First-principles data

According to PBEsol, Ag2O4Sc [I4_1/a] has a formation energy per atom of -1.3 eV atom⁻¹.
According to HLE17, fergusonite LuNbO4 has a conduction-band effective mass of 2.57 m_0.
According to LDA, C3H7SbO2 [P-1] has a calculated minimum direct energy gap of 3.629 eV.
According to LAK, Al5CuRh4 [P4/mmm] (biaxial ε∥ = -1.2%, (001) plane) has a calculated bandgap of 0.0 eV.
At the PET-OMat-S (machine-learned potential) level, AsGaIn2P2 [Immm] shows a lowest optical phonon frequency at Γ (imaginary shown as negative) of 54.39 cm-1.
At the r2SCAN level, TaFe2B [Cmcm] shows a bulk modulus B0 of 225 GPa.
At the PET-OMat-S (machine-learned potential) level, Co3Fe8Ni3Pt2 [Amm2] (biaxial ε∥ = +1.6%, (100) plane) shows a volume of 12 Å³ per atom.
At the MACE-MPA-0 (machine-learned potential) level, MoPt7 [I4/mmm] shows a C44 of 91.60 GPa, an isotropic Poisson ratio (VRH) of 0.360, an isotropic aggregate VP of 4.365 km/s, a polycrystalline transverse sound velocity of 2.039 km/s and a θD from the mean sound velocity of 273.4 K.
At the r2SCAN level, Mo2Co5Rh [Amm2] (+1% biaxial strain in the (010) plane) shows a net magnetization of 0.5 Bohr magnetons per atom.
At the PBEsol level, Co2NiPd6 [Fmmm] shows a density of states N(E) averaged over approximately EF ± 0.2 eV of 1.043 states/eV per atom, a spin polarization around the Fermi energy of -65.66 % and a maximum local spin moment of 2.024 μ_B.
According to MACE-MPA-0+D3(BJ) (machine-learned potential), CsLiO8BrCl [R3m] (remark: without LO-TO splitting) has a highest phonon wavenumber at q = 0 (without LO–TO splitting) of 1023 cm-1.
At the HSE06 level, AlRh4Sc2Zn [P4/mmm] shows a density of states N(E) averaged over approximately EF ± 0.2 eV of 0.251 states/eV per atom.
According to r2SCAN, CoPdInSb [Pmn21] (remark: doubtful: it includes the strain energy of another functional's geometry) has a formation energy per atom of -0.2 eV atom⁻¹.
According to HSE06, K2Na2PoSe [P4/nmm] has a volume of 33 Å³ per atom.
According to HSE06, stannite-type Cu2S4SnZn has a calculated bandgap of 1.3 eV.
At the r2SCAN level, Fe3Pt2Rh [P3m1] shows a crystal density of 13.26 g/cm³, an average distance from each atom to its closest neighbor of 2.603 Å, a lattice constant a of 2.696 Å, a c-axis lattice parameter of 13.15 Å and an avg. NN distance at the Fe site (12 neighbors) of 2.643 Å.
According to PBEsol+DMFT, Al2AuCo2FeTi2 [P-4m2] (biaxial ε∥ = -1.5%, (001) plane) has a largest long-lived d-shell local moment in the paramagnetic state of 0.595 μ_B, a max. d-shell μ_inst of 1.668 μ_B and a mass enhancement m*/m of 1.673.
At the HSE06+D3(BJ) level, ReS6Se2V3 [Imm2] (lattice parameters set to Ta3ReS6Se2 values) shows a calculated bandgap of 0.0 eV.
At the PBEsol level, CaLa2O6Rh [R-3] (biaxial ε∥ = -2.25%, (0001) plane) shows a spin polarization around the Fermi energy of -83.46 %, a maximum local spin moment of 0.538 μ_B, a strain-induced change in total energy of 10.84 meV per atom and a mean biaxial stress (tension positive) of -5.819 GPa.
According to r2SCAN, Ga3Pt4Y2Zn [P-4m2] (-1.2% strain applied along the [110] axis) has a lattice constant a of 4.049 Å, a c-axis lattice parameter of 11.06 Å, a crystal density of 11.29 g/cm³, an average distance from each atom to its closest neighbor of 2.611 Å, a minimum first-shell coordination distance d_min of Y of 3.057 Å and a maximum first-shell bond length around yttrium of 3.462 Å.
According to r2SCAN, Hg2Te3Zn [I4/mmm] has a lattice constant a of 4.218 Å, a c-axis lattice parameter of 18.09 Å, a crystal density of 8.767 g/cm³ and an average distance from each atom to its closest neighbor of 2.932 Å.
According to TASK, 4H-SnS2 [P63mc] (at 2 GPa) has an onset of the high-absorption region (α ≥ 10/μm) of 3.058 eV, a reflectance R at λ = 589 nm of 22.03 %, a 589 nm refractive index of 2.769, a k at 589 nm of 0.000, a 193 nm refractive index of 3.198 and a k at 193 nm of 1.463. Measurements on SnS2 (CdI2 type, P-3m1) at ambient pressure find a refractive index of 2.72 (single crystal, at 2100 nm, in the basal plane, 300 K, reflectivity).
According to PBEsol, Co2GaHf [P4_2/mmc] has a ΔE relative to the Fm-3m configuration of 131.2 meV per atom.
According to LC-ωPBE, AlGaO7Zn4 [P6_3/mmc] (biaxial ε∥ = -1.5%, (0001) plane) has a calculated bandgap of 8.8 eV.